According to binary-encounter-Bethe (BEB) theory on Hartree-Fock orbitals with an ωB97M-V threshold, gaseous GaClI2 (name: chlorodiiodogallium) (remark: not checked against measurements) has a Maxwellian electron-impact ionization rate coefficient at Te = 2 eV of 5.5e-16 m³/s, a Maxwellian electron-impact ionization rate coefficient at Te = 3 eV of 4.4e-15 m³/s, a Maxwellian electron-impact ionization rate coefficient at Te = 5 eV of 2.7e-14 m³/s and a Maxwellian electron-impact ionization rate coefficient at Te = 10 eV of 1.3e-13 m³/s.
At the binary-encounter-Bethe (BEB) theory on Hartree-Fock orbitals with an ωB97M-V threshold level, gaseous TiH3 (name: titanium trihydride) (remark: not checked against measurements; Hartree-Fock's electronic state may differ from DFT's; may be too high, from the shift of the highest orbital) shows a Maxwellian electron-impact ionization rate coefficient at Te = 2 eV of 7.2e-16 m³/s, a Maxwellian electron-impact ionization rate coefficient at Te = 3 eV of 4.2e-15 m³/s, a Maxwellian electron-impact ionization rate coefficient at Te = 5 eV of 1.9e-14 m³/s and a Maxwellian electron-impact ionization rate coefficient at Te = 10 eV of 7.3e-14 m³/s.